Calculated properties

Within r²SCAN, Sc7Rh2Se2 (Imm2) is found to have an incompressibility of 89 GPa.

Within r²SCAN, diopside-type CaMgGe2O6 is found to have an incompressibility of 106 GPa.

Within r²SCAN+rVV10, RhAuBi4 (P21/c) is found to have an incompressibility of 84 GPa.

cubic HgTe (F-43m) was studied in GGA-PBEsol, where its incompressibility equals 42 GPa. As measured, it has a bulk modulus of 43 GPa (zincblende).